At the DFT (r2SCAN) level, InAlO3 in R3m (+0.5% uniaxial strain along [11-20]) shows a lattice constant c of 17.92 Å, a density of 5.777 g/cm³, a mean distance to the nearest neighbour of 1.935 Å, a shortest distance from In to its first shell of neighbours of 2.162 Å, a longest distance from In to its first shell of neighbours of 2.187 Å and a mean transverse strain of -0.162 %. According to DFT (r2SCAN), NaZnSeH in No. 166 (-1.5% equibiaxial strain in (11-20)) has a lattice constant c of 31.82 Å, a density of 3.911 g/cm³, a mean distance to the nearest neighbour of 2.087 Å, a shortest distance from Se to its first shell of neighbours of 2.466 Å, a longest distance from Se to its first shell of neighbours of 2.480 Å and a strain normal to the (11-20) plane of 0.898 %. According to DFT-PBEsol, Rb2As2Cl3F5 in P1 (remark: doubtful) has a lattice constant c of 8.210 Å and a mean distance from F to its nearest neighbour of 1.788 Å. According to hybrid DFT (HSE06), Cd2SnGeP4 in No. 82 (+2.4% equibiaxial strain in (100)) has a lattice constant c of 11.50 Å, a density of 4.574 g/cm³, a mean distance to the nearest neighbour of 2.437 Å, a shortest distance from Sn to its first shell of neighbours of 2.529 Å, a longest distance from Sn to its first shell of neighbours of 2.539 Å and a strain normal to the (100) plane of -2.501 %. At the DFT (r2SCAN) level, Hf2ScN in No. 194 (-1.2% axial strain in the [11-20] direction) shows a lattice constant c of 15.69 Å, a density of 9.837 g/cm³, a mean distance to the nearest neighbour of 2.485 Å, a shortest distance from Sc to its first shell of neighbours of 3.189 Å, a longest distance from Sc to its first shell of neighbours of 3.233 Å and a mean transverse strain of 0.270 %. According to DFT (r2SCAN), Cs2PoBrCl5 in I4mm (+1% biaxial strain in the (100) plane) has a lattice constant c of 10.80 Å, a density of 3.856 g/cm³, a mean distance to the nearest neighbour of 2.893 Å, a shortest distance from Cl to its first shell of neighbours of 2.615 Å, a longest distance from Cl to its first shell of neighbours of 2.619 Å and a strain normal to the (100) plane of -0.601 %. According to DFT (r2SCAN), BiInS3 in No. 11 (-0.8% equibiaxial strain in (010)) (remark: doubtful: two programs disagree under PBEsol) has a lattice constant c of 9.953 Å. At the DFT (r2SCAN) level, SnGe7C2 in No. 119 (+2% equibiaxial strain in (100)) shows a lattice constant c of 28.12 Å, a density of 5.503 g/cm³, a mean distance to the nearest neighbour of 2.271 Å, a shortest distance from Sn to its first shell of neighbours of 2.622 Å, a longest distance from Sn to its first shell of neighbours of 2.626 Å and a strain normal to the (100) plane of -1.283 %. According to DFT (r2SCAN), HgZn4Se2Te3 in No. 160 (-1.2% axial strain in the [11-20] direction) has a lattice constant c of 52.65 Å, a density of 6.089 g/cm³, a mean distance to the nearest neighbour of 2.574 Å, a shortest distance from Se to its first shell of neighbours of 2.461 Å, a longest distance from Se to its first shell of neighbours of 2.638 Å and a mean transverse strain of 0.347 %. At the DFT (r2SCAN) level, MgWRh2 in No. 123 (+1.5% equibiaxial strain in (100)) shows a lattice constant c of 7.255 Å, a density of 11.41 g/cm³, a mean distance to the nearest neighbour of 2.709 Å, a shortest distance from W to its first shell of neighbours of 2.689 Å, a longest distance from W to its first shell of neighbours of 2.917 Å and a strain normal to the (100) plane of -0.991 %. At the DFT (r2SCAN) level, BeMgZn2S4 in P-42m (-1% biaxial strain in the (100) plane) shows a lattice constant c of 5.208 Å, a density of 3.240 g/cm³, a mean distance to the nearest neighbour of 2.225 Å, a shortest distance from S to its first shell of neighbours of 2.145 Å, a longest distance from S to its first shell of neighbours of 2.403 Å and a strain normal to the (100) plane of 1.098 %. At the DFT (r2SCAN) level, LaNiCuGa in No. 160 (-3% axial strain in the [1-100] direction) shows a lattice constant c of 14.87 Å, a density of 7.340 g/cm³, a mean distance to the nearest neighbour of 2.519 Å, a shortest distance from Ga to its first shell of neighbours of 2.385 Å, a longest distance from Ga to its first shell of neighbours of 2.516 Å and a mean transverse strain of 1.010 %. At the DFT (r2SCAN) level, NaBi2TaO6 in No. 146 (-1.5% equibiaxial strain in (10-10)) shows a lattice constant c of 14.42 Å, a density of 8.440 g/cm³, a mean distance to the nearest neighbour of 2.077 Å, a shortest distance from O to its first shell of neighbours of 1.915 Å, a longest distance from O to its first shell of neighbours of 2.436 Å and a strain normal to the (10-10) plane of 1.621 %. According to hybrid DFT (HSE06), BeHg2Zn2Se5 in I-4m2 (+1.2% uniaxial strain along [100]) has a lattice constant c of 29.33 Å, a density of 6.416 g/cm³, a mean distance to the nearest neighbour of 2.459 Å, a shortest distance from Zn to its first shell of neighbours of 2.463 Å, a longest distance from Zn to its first shell of neighbours of 2.479 Å and a mean transverse strain of -0.353 %. At the DFT (r2SCAN) level, AgGaS2 in No. 9 (remark: doubtful: two programs disagree under PBEsol) shows a lattice constant c of 6.601 Å. According to DFT (r2SCAN), AlP in No. 136 (+3% equibiaxial strain in (100)) has a lattice constant c of 4.016 Å, a density of 2.175 g/cm³, a mean distance to the nearest neighbour of 2.393 Å, a shortest distance from Al to its first shell of neighbours of 2.393 Å, a longest distance from Al to its first shell of neighbours of 2.421 Å and a strain normal to the (100) plane of -3.016 %. In experiments on unstrained AlP (cubic, F-43m), the density is 2.4 g/cm³ (300 K). According to HSE06+D3, Ga2TeSe in No. 187 (-1.2% axial strain in the [11-20] direction) has a lattice constant c of 16.69 Å, a density of 5.210 g/cm³, a mean distance to the nearest neighbour of 2.501 Å, a shortest distance from Se to its first shell of neighbours of 2.499 Å, a longest distance from Se to its first shell of neighbours of 2.511 Å and a mean transverse strain of 0.164 %. At the DFT (r2SCAN) level, Sn4S5 in No. 87 (+1.2% equibiaxial strain in (110)) shows a lattice constant c of 5.654 Å, a density of 4.717 g/cm³, a mean distance to the nearest neighbour of 2.680 Å, a shortest distance from Sn to its first shell of neighbours of 2.664 Å, a longest distance from Sn to its first shell of neighbours of 2.925 Å and a strain normal to the (110) plane of -0.996 %. At the DFT (r2SCAN) level, rutile RuO2 (+0.5% axial strain in the [100] direction) shows a lattice constant c of 3.105 Å, a density of 7.083 g/cm³, a mean distance to the nearest neighbour of 1.935 Å, a shortest distance from Ru to its first shell of neighbours of 1.935 Å, a longest distance from Ru to its first shell of neighbours of 1.984 Å and a mean transverse strain of -0.220 %. Experimentally, unstrained RuO2 (rutile, P42/mnm) has a density of 6.97 g/cm³. Experimentally, unstrained RuO2 (tetragonal, P42/mnm) has a = 4.51, c = 3.11 Å. According to DFT (r2SCAN), WRu3Al2 in P4/mmm (-1% biaxial strain in the (100) plane) has a lattice constant c of 9.022 Å, a density of 10.95 g/cm³, a mean distance to the nearest neighbour of 2.591 Å, a shortest distance from Al to its first shell of neighbours of 2.551 Å, a longest distance from Al to its first shell of neighbours of 3.112 Å and a strain normal to the (100) plane of 1.048 %. According to DFT (r2SCAN), TlO3Cl in No. 160 (remark: doubtful) has a lattice constant c of 8.029 Å. Experimentally, TlO3Cl (R3m) has a = 6.06, c = 8.15 Å (G0_7). According to DFT (r2SCAN), Hf2S in P63/mmc (+2.4% biaxial strain in the (10-10) plane) has a lattice constant c of 12.02 Å, a density of 10.81 g/cm³, a mean distance to the nearest neighbour of 2.646 Å, a shortest distance from Hf to its first shell of neighbours of 2.646 Å, a longest distance from Hf to its first shell of neighbours of 2.672 Å and a strain normal to the (10-10) plane of -1.972 %. When unstrained Hf2S (P63/mmc) is measured, the density is 11 g/cm³ (x-ray). When unstrained Hf2S (hexagonal, P63/mmc) is measured, a = 3.374, c = 11.788 Å. At the DFT (r2SCAN) level, Ca4CoCuAg2N2 in No. 139 (remark: doubtful: two programs disagree under PBEsol) shows a lattice constant c of 7.337 Å. According to DFT (r2SCAN), MgCdPbZnSe4 in I-4 (+1% uniaxial strain along [110]) has a lattice constant c of 11.68 Å, a density of 5.234 g/cm³, a mean distance to the nearest neighbour of 2.562 Å, a shortest distance from Se to its first shell of neighbours of 2.459 Å, a longest distance from Se to its first shell of neighbours of 2.950 Å and a mean transverse strain of -0.491 %.